Calculated properties

PBEsol on rescaled r²SCAN geometries run on Mo3Si in Pm-3n, free-standing 0.18 nm thick (100) film, 1 atomic layer, both faces Mo/Si-terminated (remark: not checked against measurements; partly reconstructed from the ideal cut) finished: energy per atom relative to the bulk crystal at 0 K (excess atoms referenced to diamond-structure Si) = 2.824 eV atom⁻¹, 0 K surface excess energy per nominal area with a diamond-cubic silicon reservoir for off-stoichiometric atoms = 2.87 J m-2
PBEsol on r²SCAN geometries run on fluorine-modified silicon (100) (starting surface: clean, p(2×2) asymmetric dimers, amount added: 5.1 atoms/nm²), recoil ejection of SiF from the surface, outward momentum normal to the surface imparted to the entire SiF moiety, attached via 3 Si–Si bonds with its Si lying 1.51 Å beneath the topmost atom, 1.18 nm² simulation cell, 0 K (remark: the same calculation in r2SCAN missed its lab check on differences between elements' cohesive energies) finished: ΔE for removal of neutral SiF to infinity (all atoms frozen) = 6.02 eV
DD-PBE0 on HSE06 geometries run on HfO₂ in Pca2₁, yttrium dopant on a hafnium site paired with a strontium dopant on a hafnium site, defect charge 0, electron spin 1/2, point symmetry ~C1 (remark: a lower, rearranged state exists; the electron may be partly the host's own) finished: total spin-up minus spin-down population of the Hf atoms = -0.03 electrons, total spin-up minus spin-down population of the O atoms = 1.03 electrons, total spin-up minus spin-down population of the Sr atoms = 0.00 electrons, total spin-up minus spin-down population of the Y atoms = 0.00 electrons
optB88-vdW//rev-vdW-DF2 run on CH₃CH₂O adsorbed on Ru(0001) with an O precoverage of 9.8 nm⁻², slab cell with a surface area of 1.02 nm² (remark: the same calculation in rev-vdW-DF2 missed its lab check on clean surfaces) finished: ΔE_form with CH₄, H₂O and H₂ gases as the energy reference = 0.99 eV, change in adsorption energy relative to the clean surface (positive = weaker binding) = 0.37 eV
ωB97M-V//ωB97X-D3(BJ) run on the gas-phase protolysis WO2Cl2 + HN(CH3)2 → WO2(N(CH3)2)Cl + HCl finished: Eckart κ(T) for the highest transition state at T = 100 °C = 1.1, Eckart κ(T) for the highest transition state at T = 200 °C = 1.1, Eckart κ(T) for the highest transition state at T = 300 °C = 1, Eckart κ(T) for the highest transition state at T = 400 °C = 1
RPBE on rescaled r²SCAN geometries run on Ni₂Si in Pnma, unsupported nanowire of diameter 0.64 nm with its axis along [100], made, modeled as a periodic Ni₁₀Si₅ cell of 15 atoms (remark: partly reconstructed from the ideal cut; functionals differ widely on its moments) finished: maximum atomic magnetic moment = 0.23 Bohr magnetons, algebraically smallest magnetic moment on any atom (largest moment defined as positive) = 0.00 Bohr magnetons, net magnetic moment per 15-atom cell (sum of atomic moments) = 0.47 Bohr magnetons
rev-vdW-DF2 run on dissociation of adsorbed SiFI into adsorbed SiF and adsorbed I on the Si-terminated (021) surface of ZrSi₂ (c < a < b setting) finished: length of the breaking Si-I bond in the transition state = 3.06 Å, modulus of the imaginary harmonic frequency of the transition structure on a rigid slab = 47 cm⁻¹, net charge on the adsorbate at the saddle point (Bader partitioning) = -0.56 e, ZPE correction to Ea,fwd = -0.01 eV
DD-PBE0 run on an O vacancy in amorphous In-Zn oxide (In:Zn = 2:1) (remark: a learned potential made the glass; not checked against measurements; some of its traps are shallow in r2SCAN, and may ionise in a larger cell; leaves out sites that trap nothing; at some sites another trap is over 1 eV lower) finished: standard deviation over sites of the Fermi level at which charge states +2 and 0 have equal formation energy = 0.30 eV, std. dev. of ε(+2/0) across sites, each charge state taken after any hop to lower energy = 0.28 eV
hybrid DFT (HSE06) run on HfZrO4 in Pc, C on O's site next to Si on Hf's site, polar orthorhombic phase, Hf and Zr in alternate (001) planes, charge -1, spin 1/2, on the O site with 2 Hf and 2 Zr at a mean 2.19 Å, about C1 symmetry, nucleus: O with 1 Si at 1.68 Å and 2 Zr at 2.07 to 2.27 Å, 2.64 Å from the atom with the most spin (remark: this charge is never the stable one) finished: oxygen-17 hyperfine interaction tensor eigenvalue closest to zero = -8.54 MHz, intermediate-magnitude principal value of the ¹⁷O hyperfine tensor = -8.72 MHz, ¹⁷O principal hyperfine coupling constant (largest in magnitude) = -23.1 MHz, core-polarization contribution to the ¹⁷O isotropic hyperfine coupling constant = 3.61 MHz
DD-r²SCAN run on 4H-SiC in P6₃mc, boron dopant on a carbon site paired with an arsenic dopant on a silicon site, on the quasi-cubic site of C and the quasi-cubic site of Si, net spin 1 μB at charge +1 and 0 μB at charge 0 (remark: the carrier changes its orbital on the way; from an extrapolated curve; such barriers missed their lab check, and real ones can be far lower) finished: classical barrier for hole capture at charge state 0 (configuration-coordinate diagram) = 0.00 eV
DFT (r2SCAN) run on rutile-phase GeO₂ (space group P42/mnm) with 6.25% of the Ge atoms replaced by Ce (2.2×10²¹ cm⁻³), q = 0 dopants in a periodic supercell, undoped-host r2SCAN lattice parameters, site symmetry D2h, scalar-relativistic (remark: not checked against measurements; another form is close in energy, and other methods may prefer it) finished: mean energy of the Ce f level in the conduction band (above the valence band edge) = 3.23 eV, bottom of the Ce f level in the conduction band (above the valence band edge) = 2.94 eV, top of the Ce f level in the conduction band (above the valence band edge) = 3.73 eV, filling of the Ce f level in the conduction band = 0.0 %, share on Ce of the Ce f level in the conduction band = 92 %
DFT (r2SCAN) run on amorphous 2:3:1 indium-gallium-zinc oxide, O atom (bonded to 1 In and 2 Ga; 3.29 Å from the defect) at interstitial H (charge -1; as a hydroxyl; nearest metals Ga at 2.4 Å, Ga at 2.8 Å, Zn at 2.8 Å, In at 2.9 Å and In at 3.1 Å) (remark: such values missed their lab check; a learned potential made the glass; it may ionize in a larger cell; metals trap two of the electrons, and in HSE06 such forms are almost never as stable as charge +1; includes a lasting rearrangement of the glass) finished: nuclear quadrupole coupling constant C_Q of ¹⁷O = 4.80 MHz, asymmetry parameter η of the electric field gradient tensor = 0.50
r²SCAN-D4/SMD//B3LYP-D4 run on breaking of the Si-O bond in a cluster model of SiO₂, Si(OH)F₂-OSiH₃, on reaction with HF in the aqueous phase, 2 additional explicit water molecules, 1 M etchant, associative mechanism (remark: this method missed its lab check; the change with temperature is unreliable) finished: lg(k/s⁻¹) per bond from Eyring theory at 80 °C and c(etchant) = 1 mol/L = 7.1
PBE0-D3(BJ)//ωB97X-D3(BJ) run on gas-phase silylation Rh(Me-amd)(CO)2 + SiH4 → Rh(SiH3)(CO)2 + HMe-amd, HMe-amd: N,N'-dimethylacetamidine, Me-amd: N,N'-dimethylacetamidinate (remark: not checked against measurements; DFT didn't confirm the whole path; the saddle lies below the separated products; part of the path wasn't followed, so the barrier may be higher) finished: H(TS) − ΣH(isolated reactants) at 298 K for the singlet path = 50.2 kJ/mol
DD-PBE0 on HSE06 geometries run on zinc-blende InP in F-43m, Ga on P's site, charge 0, spin 1, about C3v symmetry, nucleus: Ga with 4 In at 2.54 to 2.69 Å, part of the defect and with the most spin (remark: the ground state is unsure) finished: spin density integrated over the atom's Voronoi cell = 0.589 electrons
BEEF-vdW on rev-vdW-DF2 geometries run on clean W(110), ordered monolayer of the carboxylic acid C12H22O2 (R-COOH → RCOO* + ½ H2, R = undec-10-enyl), 4.04 molecules/nm², 2 per cell (remark: not checked against measurements; a carboxylate has bent over, and binds through its carbon too) finished: ΔE_rxn per molecule (vs uncoated surface + gas, negative if favourable) = -2.44 eV